DFT results

[HSE06-D3(BJ)//r2SCAN+rVV10] OH/H-terminated Si(100)-(2×1) (one of each per dimer, all OH on the same side of the dimer row), reaction Si-H* + MoCl5 → Si-MoCl4* + HCl, 1.18 nm² surface unit cell (remark: r2SCAN+rVV10 missed its lab check on barriers; a lower path may exist; a lower, reacted state exists; includes a surface proton's move; its electronic state is in doubt): activation barrier (from the adsorbed state) = 1.40 eV
[transition-state theory on HSE06-D3(BJ)//r2SCAN+rVV10] amorphous HfO2 with 6.7×10¹⁴ OH/cm², reaction O-H* + Hf(NMe2)4 → O-Hf(NMe2)3* + HNMe2 (Hf(NMe2)4 = tetrakis(dimethylamido)hafnium) at a full inhibitor layer of butyltrihydroxysilane (bound by Si(nBu)(OH)3 + OH* → SiC4H11O3* + H2O; 4.2 per nm²), less one molecule per cell,, at a gas pressure of 10 Pa, in a 1.19 nm² simulation cell (remark: not checked against measurements; one patch of a glass that a learned potential made; the inhibitors move aside, over an unknown barrier; the reference layer relaxed to a lower form; with estimated vibrations): log10 of the net rate per site in s⁻¹, ignoring competing reactions (150 °C) = -32.9, log10 of the net rate per site in s⁻¹, ignoring competing reactions (250 °C) = -27.7, log10 of the net rate per site in s⁻¹, ignoring competing reactions (350 °C) = -24.1
[transition-state theory on r2SCAN+rVV10] amorphous SiO2 with a surface F density of 4.1 nm⁻², bis(cyclopentadienyl)ruthenium adsorbed, at a gas pressure of 10 Pa, in a 1.45 nm² simulation cell (remark: not checked against measurements; one patch of a glass that a learned potential made; the slab has a lower form): log10 of the equilibrium fractional coverage by the intact molecule, ignoring reactions (250 °C) = -7.1
[transition-state theory on r2SCAN+rVV10] TiN(100) (clean surface), (ethylcyclopentadienyl)(pyrrolyl)ruthenium adsorbed on a full inhibitor layer of aniline (bound by aniline → C6H6N* + ½ H2; 4.5 per nm²), less one molecule per cell,, 1.78 nm² surface unit cell (remark: not checked against measurements; with estimated vibrations): log10 of the rate constant of molecular desorption in s⁻¹ (150 °C) = 11.9